Calculated properties

Calculations on rhombohedral Al$_{9}$Sr$_{5}$ (R$\bar{3}$m, no. 166) (r2SCAN-optimized geometry) with r2SCAN + Boltzmann transport with a constant relaxation time (remark: this method missed its lab check on Hall coefficients for a constant mean free path; so anisotropic that a polycrystal's value can lie far from the mean) yield a weak-field ordinary Hall coefficient at 295 K with the magnetic field along the a axis of 5.50 ×10⁻¹⁰ m³/C, an ordinary part of the weak-field Hall coefficient at 295 K for H//c (R$_{H}$ < 0 if electron-like) of 5.18 ×10⁻¹⁰ m³/C and a low-field ordinary Hall constant at 295 K, averaged over field directions (positive if hole-like) of 5.40 ×10⁻¹⁰ m³/C.

Calculations on epsilon-zirconium dihydride (I4/mmm, no. 139) (r2SCAN-optimized geometry) with LAK + Boltzmann transport with a constant relaxation time (remark: the same calculation in r2SCAN missed its lab check on Hall coefficients for a constant mean free path) yield a weak-field ordinary Hall coefficient at 295 K with the magnetic field along the a axis of -5.00 ×10⁻¹⁰ m³/C, an ordinary part of the weak-field Hall coefficient at 295 K for H//c (R$_{H}$ < 0 if electron-like) of -11.8 ×10⁻¹⁰ m³/C and a low-field ordinary Hall constant at 295 K, averaged over field directions (positive if hole-like) of -7.28 ×10⁻¹⁰ m³/C.

Calculations on orthorhombic NiMo$_{3}$B$_{3}$ (Cmcm, no. 63) (r2SCAN-relaxed structure, a < b < c) with LAK + Boltzmann transport with a constant mean free path (remark: the same calculation in r2SCAN missed its lab check) yield a weak-field ordinary Hall coefficient at 295 K with the magnetic field along the a axis of -3.06 ×10⁻¹⁰ m³/C, a weak-field ordinary Hall coefficient at 295 K with the magnetic field along the b axis of -1.17 ×10⁻¹⁰ m³/C, an ordinary part of the weak-field Hall coefficient at 295 K for H//c (R$_{H}$ < 0 if electron-like) of -3.61 ×10⁻¹⁰ m³/C and a low-field ordinary Hall constant at 295 K, averaged over field directions (positive if hole-like) of -2.62 ×10⁻¹⁰ m³/C.

With PBEsol + Boltzmann transport with a constant mean free path, we obtain for tetragonal Sn$_{2}$ZnY (P4/nmm, no. 129) (r2SCAN-optimized geometry) (remark: the same calculation in r2SCAN missed its lab check) a weak-field ordinary Hall coefficient at 295 K with the magnetic field along the a axis of 3.56 ×10⁻¹⁰ m³/C, an ordinary part of the weak-field Hall coefficient at 295 K for H//c (R$_{H}$ < 0 if electron-like) of 2.09 ×10⁻¹⁰ m³/C and a low-field ordinary Hall constant at 295 K, averaged over field directions (positive if hole-like) of 3.07 ×10⁻¹⁰ m³/C.

Calculations on C15 Al$_{2}$Sr (r2SCAN-optimized geometry) with HSE06 + Boltzmann transport with a constant relaxation time (remark: the same calculation in r2SCAN missed its lab check on Hall coefficients for a constant mean free path) yield a low-field ordinary Hall constant at 295 K (positive if hole-like) of 2.33 ×10⁻¹⁰ m³/C.

With HSE06 + Boltzmann transport with a constant relaxation time, we obtain for LaPdSb (P63/mmc) (r2SCAN structure) (remark: the same calculation in r2SCAN missed its lab check on Hall coefficients for a constant mean free path; without dispersion, so weakly bound layers or chains may lie too far apart; its Fermi surface is small, so slight doping could change this greatly; so anisotropic that a polycrystal's value can lie far from the mean) a weak-field ordinary Hall coefficient at 295 K with the magnetic field along the a axis of 266 ×10⁻¹⁰ m³/C, an ordinary part of the weak-field Hall coefficient at 295 K for H//c (R$_{H}$ < 0 if electron-like) of 277 ×10⁻¹⁰ m³/C and a low-field ordinary Hall constant at 295 K, averaged over field directions (positive if hole-like) of 270 ×10⁻¹⁰ m³/C.

Calculations on hexagonal Rh$_{3}$Y (P6$_{3}$/mmc, no. 194) (r2SCAN-optimized geometry) with PBEsol + Boltzmann transport with a constant mean free path (remark: the same calculation in r2SCAN missed its lab check) yield a weak-field ordinary Hall coefficient at 295 K with the magnetic field along the a axis of -1.42 ×10⁻¹⁰ m³/C, an ordinary part of the weak-field Hall coefficient at 295 K for H//c (R$_{H}$ < 0 if electron-like) of 2.68 ×10⁻¹⁰ m³/C and a low-field ordinary Hall constant at 295 K, averaged over field directions (positive if hole-like) of -0.053 ×10⁻¹⁰ m³/C.

Calculations on hexagonal TaPbSe$_{2}$ (P$\bar{6}$m2, no. 187) (r2SCAN-optimized geometry) with r2SCAN + Boltzmann transport with a constant relaxation time (remark: this method missed its lab check on Hall coefficients for a constant mean free path; the lattice has imaginary phonons at 295 K in one or more functionals; a component's sign depends on the scattering that is assumed; so anisotropic that a polycrystal's value can lie far from the mean) yield a weak-field ordinary Hall coefficient at 295 K with the magnetic field along the a axis of 1.58 ×10⁻¹⁰ m³/C, an ordinary part of the weak-field Hall coefficient at 295 K for H//c (R$_{H}$ < 0 if electron-like) of -0.585 ×10⁻¹⁰ m³/C and a low-field ordinary Hall constant at 295 K, averaged over field directions (positive if hole-like) of 0.857 ×10⁻¹⁰ m³/C.

Calculations on hexagonal Al$_{4}$Zr$_{5}$ (P6$_{3}$/mcm, no. 193) (r2SCAN-optimized geometry) with LAK + Boltzmann transport with a constant relaxation time (remark: the same calculation in r2SCAN missed its lab check on Hall coefficients for a constant mean free path; so anisotropic that a polycrystal's value can lie far from the mean) yield a weak-field ordinary Hall coefficient at 295 K with the magnetic field along the a axis of -1.86 ×10⁻¹⁰ m³/C, an ordinary part of the weak-field Hall coefficient at 295 K for H//c (R$_{H}$ < 0 if electron-like) of 14.0 ×10⁻¹⁰ m³/C and a low-field ordinary Hall constant at 295 K, averaged over field directions (positive if hole-like) of 3.42 ×10⁻¹⁰ m³/C.

Calculations on Cs (P63/mmc) (r2SCAN structure) with HSE06 + Boltzmann transport with a constant relaxation time (remark: the same calculation in r2SCAN missed its lab check on Hall coefficients for a constant mean free path) yield a weak-field ordinary Hall coefficient at 295 K with the magnetic field along the a axis of -7.64 ×10⁻¹⁰ m³/C, an ordinary part of the weak-field Hall coefficient at 295 K for H//c (R$_{H}$ < 0 if electron-like) of -7.06 ×10⁻¹⁰ m³/C and a low-field ordinary Hall constant at 295 K, averaged over field directions (positive if hole-like) of -7.45 ×10⁻¹⁰ m³/C.

With r2SCAN + spin-orbit coupling + Boltzmann transport with a constant mean free path, we obtain for orthorhombic InAuSr (Pnma, no. 62) (DFT-r2SCAN optimised structure, b$_{0}$ < a$_{0}$ < c$_{0}$) (remark: the same calculation in r2SCAN missed its lab check; the mean Hall coefficient's sign depends on the scattering that is assumed) a weak-field ordinary Hall coefficient at 295 K with the magnetic field along the a axis of -1.23 ×10⁻¹⁰ m³/C, a weak-field ordinary Hall coefficient at 295 K with the magnetic field along the b axis of -1.48 ×10⁻¹⁰ m³/C, an ordinary part of the weak-field Hall coefficient at 295 K for H//c (R$_{H}$ < 0 if electron-like) of 1.37 ×10⁻¹⁰ m³/C and a low-field ordinary Hall constant at 295 K, averaged over field directions (positive if hole-like) of -0.447 ×10⁻¹⁰ m³/C.

Calculations on cubic Pd$_{3}$Li$_{2}$B (P4$_{3}$32, no. 212) (r2SCAN-optimized geometry) with PBEsol + Boltzmann transport with a constant mean free path (remark: the same calculation in r2SCAN missed its lab check) yield a low-field ordinary Hall constant at 295 K (positive if hole-like) of -5.47 ×10⁻¹⁰ m³/C.